compound	symmetry	system	method	result
YCd4BiO4	P4/mmm	-	PET-OMat-S (machine-learned potential)	volume 19.1 Å³/atom
Rb2PdC2	P-3m1	(0001) biaxial strain, ε = +1.5%	GGA-PBE	strain normal to the (0001) plane -0.118 %